Simulation summary

Q: What does r²SCAN give for HfMn3B2 (P6/mmm)?
A: The average volume per atom is 11.2 Å3/atom.